Computed values

the reactant complex of the gas-phase ligand exchange Sn(C2H5)2(CH3)2 + Zn(C2H5)2 → Sn(C2H5)3(CH3) + Zn(C2H5)(CH3), singlet
functional: ωB97X-D3(BJ)
Sn–C distance (bond broken in the reaction): 2.14 angstrom
Sn-C MBO (bond broken on reaction): 1.02
Zn–C distance (bond broken in the reaction): 1.96 angstrom
Zn-C MBO (bond broken on reaction): 0.98
Sn-C bond distance (bond that forms during the reaction): 3.87 angstrom
Mayer bond order (MBO) of the Sn–C bond created during the reaction: 0.00

product complex (PC) for the ligand exchange Sn(CH3)4(g) + AlCl3(g) → Sn(CH3)3Cl(g) + Al(CH3)Cl2(g), multiplicity: singlet
functional: ωB97X-D3(BJ)
Sn–C distance (bond broken in the reaction): 4.60 angstrom
Sn-C MBO (bond broken on reaction): 0.00
Al–Cl distance (bond broken in the reaction): 2.36 angstrom
Al-Cl MBO (bond broken on reaction): 0.54
Sn-Cl bond distance (bond that forms during the reaction): 2.45 angstrom
Mayer bond order (MBO) of the Sn–Cl bond created during the reaction: 0.64